SrIrCoB₂ in I4̄m2, tetragonal
functional: vdW-DF3-opt2
mean atomic volume: 14.8 Å³ per atom